Simulation summary

compound & space group & theory & result \\
\hline
Rb2SmHoTe4 & P2/m & r2SCAN+rVV10 & ΔHf -1.65 eV atom⁻¹ \\
Rb₅Br₄F & No. 79 & r2SCAN+rVV10 & energy above the convex hull 46 meV atom⁻¹; cohesive energy per atom 3.22 eV atom⁻¹; mass per unit volume 3.49 g/cm^3 \\